Calculated properties

crystal, space group, case, theory, remark, result
bare W(110), -, "surface W atom (bonded to 10 W, and to C of the adsorbate; 0.1 Å above the adsorbate-free surface's top heavy atom; one of 4 alike) beside reacted tricarbonyl(1,3-cyclohexadiene)ruthenium (split into C8H8O2Ru (on W) and CO (on W)), coverage 0.88 per nm²", r²SCAN ΔSCF on r²SCAN+rVV10 geometries, "its lab check passed, but had no case like this; other products may be lower", "W 4f7/2 core-level binding energy relative to EF (calibrated against one experimental peak) 31.19 eV; ΔEB(W 4f7/2) relative to the substrate line -0.20 eV; W 4f7/2 CLS in the initial-state approximation, relative to the substrate peak -0.11 eV; final-state component of the W 4f7/2 CLS (referenced to the substrate line) -0.09 eV"
amorphous phase of In-Ga-Zn-O with 3:1:2 cation stoichiometry, -, "In atom (with a share of the trapped electrons; neighbours O at 2.08, 2.12, 2.19, 2.20 and 2.34 Å; nearest metal Ga at 3.07 Å; 2.19 Å from the defect) at an O vacancy holding one H (charge -1; as H on metal; the missing O was bonded to 3 In; nearest metals In at 1.5 Å, In at 2.2 Å, Ga at 2.5 Å, In at 2.7 Å and In at 3.5 Å)", r²SCAN ΔSCF, "not checked against measurements; a learned potential made the glass; it may ionize in a larger cell; metals trap two of the electrons, and in HSE06 such forms are almost never as stable as charge +1; includes a lasting rearrangement of the glass; without the cell's charged background, about 0.2 eV higher per unit of positive charge", indium 3d core-level binding energy minus its mean value in the film without defects -0.17 eV
a shorted capacitor of polar (Pca21) Hf0.5Zr0.5O2 (001) between Ti-ended TiN(111) electrodes, -, "8 cation planes thick, ordered alloy, rock-salt TiN strained to fit the film, abrupt single-domain model, polarization counted from cubic fluorite, with 1 O removed for each outermost cation at its top interface, polarized toward the top interface", HSE06 band edges on the r²SCAN+rVV10 line-up, "this method missed its lab check; a band edge is near the Fermi level in r2SCAN+rVV10, so carriers may spill into the film", conduction-band offset from the electrode Fermi level (P away from the interface) 1.25 eV; electron barrier height for polarization directed toward the interface 0.58 eV; p-type SBH (polarization away from the interface) 4.49 eV; hole Schottky barrier height with polarization pointing toward the interface 5.16 eV
gaseous MoO2(NEt2), -, name: (diethylamido)dioxomolybdenum, ωB97X-D3(BJ), -, zero-point vibrational energy 3.981 eV
B-niobium pentoxide, No. 15, "In_Nb, atoms exchanged with reservoirs of the pure elements", r²SCAN with HSE06 band edges, not checked against measurements, formation energy ΔEf with the Fermi level at the center of the bandgap 6.17 eV; most stable charge state with the Fermi level at midgap -2 e
gas-phase dissociation MgH(OEt) → Mg(OEt) + H, -, -, PBE0-D3(BJ)//ωB97X-D3(BJ), not checked against measurements, ΔE_diss(0 K) 2.78 eV
RuI_ads → Ru_ads + I_ads on the (0001) surface of ruthenium, -, -, harmonic transition-state theory on RPBE//rev-vdW-DF2, a pose with a barely broken bond is lower; an earlier saddle may be higher, log10 k_fwd (s⁻¹) at 200 °C 11.6; log10 k_fwd (s⁻¹) at 300 °C 11.7; log10 k_fwd (s⁻¹) at 400 °C 11.8
diamond-cubic Ge, Fd-3m, "V on Ge's site, charge -1, 2 unpaired electrons", GGA-PBEsol, "from a small supercell, whose images affect the defect strongly; the host's gap nearly or wholly closes in this functional", k_stretch(V–Ge) for the 4 nearest Ge atoms 7.8 eV/Å²